DFT results

zinc-blende AlP, (110) plane strained biaxially by -3%, remaining dimensions unchanged | DFT-PBEsol (remark: without LO-TO splitting) | top optical phonon: 469 cm⁻¹ [measured: unstrained AlP (zincblende, F-43m): zone-centre TO phonon 439.4 cm⁻¹ (single crystal)]